DFT results

CsNaZn2AsP in P4mm, 1 + 1 superlattice by mTASK → calculated band-gap energy 1.2 eV
Sr2Ag2Pd2ZnGe3 in P-4m2, superlattice with 1/1 periodicity by vdW-DF3-opt1 → calculated band-gap energy 0.0 eV
Zr8NiPtAl2 in P422 by HSE03 → calculated band-gap energy 0.0 eV
tetragonal scheelite BiVO4 in I41/a by HSE → calculated band-gap energy 3.3 eV
Cr2B in I4/mcm by TM → calculated band-gap energy 0.0 eV; vs lab value: band gap 0 eV (tetragonal, metallic, no gap)
Au3PdIn in P3m1 by HSE → calculated band-gap energy 0.0 eV
Ti4CN in Pmma, 2 + 2 superlattice by r²SCAN → calculated band-gap energy 0.0 eV
FeRuN4 in P2/m, superlattice with 1/1 periodicity by HSE → calculated band-gap energy 0.0 eV